Computed values

Compound, Space group, System, Functional, Remark, Result
RuPtNi2Al4, P4/mmm, "neutral Pt-on-Al antisite, 32-atom cell, from the pure elements", DFT-r2SCAN, -, formation enthalpy 1.11 eV
U2SiGeO8, I-4, "N substituting for O (next to 1 Ge), 12.5% N", PBE0, doubtful, computed largest energy gap near the Fermi level 3.199 eV; computed HOMO-LUMO gap 3.199 eV
trigonal Ca1 Cu2 Mg1 P2, P-3m1, "P_i⁰, simulation box of 24 atoms", DFT-r2SCAN, -, maximum atomic displacement in the host lattice 0.846 angstrom
CsLi2BiBr6, R-3, "Ge substituting for Bi, 1 in 4", BLYP, -, computed largest energy gap near the Fermi level 2.439 eV; computed HOMO-LUMO gap 0.125 eV
LaPtAs, I41md, "(110) surface, 5.9 Å film", WC, -, electron affinity (EA) 3.22 eV
tetragonal Ta5 W3, P4/mmm, -, DFT-PBEsol, -, mean atomic volume 16.8 A^3/atom
rhombohedral C1 Ge3 Pb5 Sn1, R3m, -, rVV10, -, DOS within ~0.4 eV of EF 0.505 states/eV per atom
orthorhombic Cd4 S1 Te3, Pmn21, -, DFT-HSE06, -, computed largest energy gap near the Fermi level 1.598 eV; computed HOMO-LUMO gap 1.598 eV
hexagonal Ir3 Ti4, P63/m, "Ir_Ti⁰ (next to 5 Ir and 7 Ti), simulation box of 28 atoms", BEEF-vdW, -, DOS within ~0.4 eV of EF 0.707 states/eV per atom
ZrNbO4F, C2/m, -, MS2, doubtful: it includes the strain energy of another functional's geometry, formation energy from the elements -3.09 eV per atom
monoclinic Al1 Bi1 O3, C2/m, -, DFT-r2SCAN, -, mean atomic volume 12.1 A^3/atom
tetragonal Mo1 Rh4, I4/m, -, HSE12, -, computed band gap Eg 0.00 eV
orthorhombic Pd1 Pt5 Zn2, Pbam, "Cu_Zn, substitution level 1/8", PET-MAD-S 1.6 (machine-learned potential), -, substitution energy E_sub 1.01 eV
BaLaO, P4/nmm, -, DFT-HSE06, -, DOS within ~0.4 eV of EF 0.873 states/eV per atom
Au5Cu2, C2/c, -, EAM (force field), -, mean atomic volume 15.0 A^3/atom
Ti5Ge, Cmmm, "(010) surface, 19.1 Å film", DFT-HSE06, -, computed band gap Eg 0.00 eV
RhCu3, I4/mmm, "Ag substituting for Cu (site 1 of 2), 1 in 24", SG4, doubtful: it includes the strain energy of another functional's geometry, substitution energy E_sub 0.51 eV
hexagonal Ag3 Al2 Sc1, P63/mmc, "C_i⁰, simulation box of 36 atoms", DFT-HSE06, -, DOS within ~0.4 eV of EF 0.294 states/eV per atom
antifluorite Na2Se, Fm-3m, "As substituting for Se, 1 in 8", PBEsol+SOC, -, total spin moment ms of the cell 0.980 μ_B; maximum site-projected spin moment 0.305 μ_B; maximum absolute site-resolved orbital moment m_orb 0.050 μ_B
tetragonal Al1 O6 Ta2(100) surface, P42/mnm, film 9.3 angstroms in thickness, HSE03, -, computed band gap Eg 1.52 eV
SrPdAg4, F-43m, "La substituting for Sr, 1 in 4", MACE-MPA-0 (machine-learned potential), -, substitution energy E_sub -0.76 eV
rhombohedral Co3 Mn3 Si2(11-20) surface, R3m, film 5.9 angstroms in thickness, DFT-PBEsol, "doubtful: the cells may be in different spin or electronic states, so their differences needn't come from the stated change", surface energy per unit area 2.49 J m-2
tetragonal Ge1 Hg2 P4 Si1, I-4, -, DFT-HSE06, -, computed largest energy gap near the Fermi level 1.440 eV; computed HOMO-LUMO gap 1.440 eV
MnCo5, P4/mmm, -, DFT-PBEsol, doubtful, cell parameter a 2.436 angstrom; cell length c 10.38 angstrom; volumetric mass density 9.425 g cm⁻³; average nearest-neighbor distance 2.431 angstrom; closest atom–atom distance 2.426 angstrom